Calculated properties

crystal	space group	case	functional	remark	result
gamma-zirconium monohydride	P4_2/mmc, no. 131	-	RPBE + Boltzmann transport with electron-phonon scattering	the same calculation in r2SCAN missed its lab check on Hall coefficients for a constant mean free path; so anisotropic that a polycrystal's value can lie far from the mean	295 K ordinary Hall coeff. (low field, B along a, − for electrons, + for holes) 0.221 ×10⁻¹⁰ m³/C; RH (ordinary, B → 0, B ∥ c, T = 295 K, negative if electron-like) 2.40 ×10⁻¹⁰ m³/C; 295 K ordinary Hall coeff. (low field, avg. over directions, − for electrons, + for holes) 0.949 ×10⁻¹⁰ m³/C; lattice-scattering-limited Hall mobility at 295 K based on averages over directions 3.6 cm2/V·s
antiperovskite AlTi3N	-	r2SCAN structure	LAK + Boltzmann transport with a constant mean free path	the same calculation in r2SCAN missed its lab check; the lattice has imaginary phonons at 295 K in one or more functionals	ordinary RH at 295 K (low-field limit, negative if electron-like) 2.88 ×10⁻¹⁰ m³/C